Simulation summary

We ran r2SCAN meta-GGA on the (100) surface of PdAl3 (space group Pnma) (13.4 Å thick) and found that its work function Φ is 4.11 eV.

When a slab model of the (110) surface of Au8Sb (roughly 13 Å in thickness, outermost Au sites occupied by Pd) is calculated with HISS, the work function Φ is 4.75 eV.